The band of the O-H stretch of OH bonded to Hf (the higher in wavenumber of 2 such; one mode per cell) at the reacting site after the step Hf-O-H* + SiMe3(NMe2) → Hf-O-SiMe3* + HNMe2 (earlier: HfCl4 binds at O-H and loses Cl as HCl, then H2O replaces the grafted group's Cl with OH, releasing HCl (three times)) on α-cristobalite SiO2(101) with 4.9 single silanols per nm² (1.6 nm² cell) was studied in PBEsol (remark: not checked against measurements; another conformer than in r2SCAN+rVV10; a dipole slope is far from the other methods'; the product may have lower forms), where its infrared intensity (per cell, field normal to the surface) equals 0.1 km/mol.
Al–As oxidation by H2O2(aq) in AlAs modeled as the AlCl2(H2O)-AsH2 cluster (3 additional explicit water molecules, 1 M etchant, stepwise oxidation) was studied in B3LYP-D4/C-PCM (remark: this method missed its lab check; B3LYP-D4 and ωB97M-V disagree, so the saddle may be misplaced; the metal has fewer neighbors than in many solids, so may react far more easily than its film; the metal may hold too few waters; ωB97M-V's barriers on metals are below measured ones), where its Gibbs energy rise at 25 °C (between the two points that set ωB97M-V's barrier) equals 53.9 kJ/mol.
Within HISS, an O vacancy near the interface of Al2O3 on Al0.25Ga0.75N(0001) (0.8 Å into the amorphous Al2O3 from interface 1, the Ga face, (0001), of Al0.25Ga0.75N against Al2O3, at a site bonded to 2 Al + 1 Ga, Fermi level at the VBM of Al0.25Ga0.75N, against O2 molecules) (remark: one site in one model; a lower structure may be missing; not checked against measurements) is found to have a formation energy (charge +2) of 0.34 eV.
Hf on Al's site next to Hf on Al's site in α-Al2O3 (space group R-3c) (charge +1, spin 1/2, about D3 symmetry, nucleus: Al with 6 O at 1.83 to 2.00 Å, 3.51 Å from the atom with the most spin, mean of 6 alike) was studied in DD-PBE0 on HSE06 geometries (remark: the isotropic part lacks core polarization), where its isotropic ²⁷Al hyperfine coupling a equals 2.06 MHz and its axial ²⁷Al hyperfine coupling b (A∥ = a + 2b) equals 0.36 MHz.
the reactant complex (RC) of the protolysis WOF4(g) + PH3(g) → WO(PH2)F3(g) + HF(g) (S = 0) was studied in ωB97X-D3(BJ), where its W-F distance (bond that the reaction breaks) equals 1.86 Å, its W-F Mayer bond order (bond that the reaction breaks) equals 0.99, its H-P distance (bond that the reaction breaks) equals 1.41 Å, its H-P Mayer bond order (bond that the reaction breaks) equals 0.97, its W-P distance (bond that the reaction forms) equals 2.85 Å and its W-P Mayer bond order (bond that the reaction forms) equals 0.31.
an isolated O adatom on W(100) was studied in PBEsol (remark: the same calculation in r2SCAN+rVV10 missed its lab check on barriers), where its hopping diffusion barrier in the easiest direction equals 0.704 eV and its hopping diffusion barrier in the second easiest direction equals 0.715 eV.
an antiparallel bilayer of GaSe-type AlSe on PtSe2 in AbC AccA stacking (sites lettered from the bottom, anions in capitals, strained to a common lattice) was studied in rev-vdW-DF2 (remark: not checked against measurements; sensitive to the choice of valence shells), where its interlayer spacing between the facing atomic planes equals 3.091 Å.
Within r2SCAN, the complex formed by a substitutional titanium impurity at the hafnium site and the oxygen vacancy (Ti(Hf)–V(O)) in monoclinic hafnium oxide (space group P2_1/c) (energetically preferred configuration in each charge state) (remark: not checked against measurements) is found to have a transition level above valence band (+2/+1) of 2.53 eV, a pressure coefficient of the transition level's height above the valence band (+2/+1) of 6 meV/GPa and a pressure coefficient of the transition level's depth below the conduction band (+2/+1) of -1 meV/GPa.
F on O's site in amorphous In-Ga-Zn oxide (In:Ga:Zn = 1:3:6) was studied in DD-PBE0 (remark: a learned potential made the glass; not checked against measurements; some of the neutral vacancies are shallow in r2SCAN, and may ionise in a larger cell), where its standard deviation over sites of the Fermi level, counted upwards from the conduction band minimum, at which the ion takes two electrons and parts into a neutral O vacancy and a distant ion (charge +1) equals 0.24 eV.
Within r2SCAN+rVV10, a single Ag adatom on Ta(100) is found to have a distance to the nearest Ta atom (at the easiest hop's saddle) of 2.76 Å, a height above the clean surface's outermost atom (at the easiest hop's saddle) of 2.30 Å, a Bader charge (at the easiest hop's saddle) of -0.51 e and a magnitude of its Hirshfeld spin moment (at the easiest hop's saddle) of 0.00 μB.
Within PBEsol on rescaled r2SCAN geometries, a carbon interstitial defect (C(i)) in zirconium diboride (space group P6/mmm) (lowest-energy site, C coordinated by 2 B, C from CH4 with H2 released) (remark: not checked against measurements) is found to have a solution energy (without zero-point energy) of 5.86 eV and a solution energy (with zero-point energy from r2SCAN) of 5.36 eV.
Within r2SCAN, N on O's site in monoclinic ZrO2 (space group P21/c) (on the O site with 4 Zr neighbours at a mean 2.21 Å, net spin 1 μB at charge 0 and 0 μB at charge -1, in a metastable form at charge 0) (remark: one charge is never the lowest (negative U); the host also self-traps holes; from an extrapolated curve; such barriers missed their lab check, and real ones can be far lower) is found to have a classical capture barrier from the configuration-coordinate curves (hole capture at charge -1) of 0.01 eV and a Marcus capture barrier (hole capture at charge -1) of 0.01 eV.
CH2CO* → CH2C* + O* on the Ni/Si-terminated NiSi(010) surface (lattice parameters b < a < c) was studied in rev-vdW-DF2 (remark: not checked against measurements), where its reaction energy (each species adsorbed separately) equals -0.83 eV.
the reaction Mo(PhEt)2* → Mo(PhEt)* + PhEt* on Mo(111) (PhEt: ethylbenzene) was studied in r2SCAN+rVV10//rev-vdW-DF2 (remark: the same calculation in rev-vdW-DF2 missed its lab check; an adsorbate's ring lies on the surface, and has nearly left its metal), where its activation barrier from the adsorbed reactant equals 0.21 eV.
Within HSE06 (partly with r2SCAN force constants) + T-matrix and Boltzmann transport, S on Si's site in diamond cubic Si (space group Fd-3m) (neutral, 1e20 defects/cm³) (remark: the same calculation in r2SCAN missed its lab check; rough, as its electronic state depends on the k-points; the force constants are rough) is found to have a reduction of the lattice thermal conductivity at 300 K of 65 % and an added thermal resistivity at 300 K of 11 m K/kW.
The reaction Si2H6(g) + Cl* → SiH3* + SiH3Cl(g) (exchange with a surface group; the two bonds swap partners) at a surface Ge atom on (2×1) phase of Cl-covered Ge(001) (2.56 nm² surface cell) was studied in transition-state theory on r2SCAN+rVV10 (remark: not checked against measurements), where its log10 of the rate of crossing the barrier in s⁻¹ (from the gas at 1 Torr, per free site, 300 °C) equals -13.5, its log10 of the rate of crossing the barrier in s⁻¹ (from the gas at 1 Torr, per free site, 400 °C) equals -11.2, its log10 of the rate of crossing the barrier in s⁻¹ (from the gas at 1 Torr, per free site, 500 °C) equals -9.5, its log10 of the rate constant of crossing the barrier in s⁻¹ (from the adsorbed state, 300 °C) equals -5.1 and its log10 of the rate constant of crossing the barrier in s⁻¹ (from the adsorbed state, 400 °C) equals -2.7.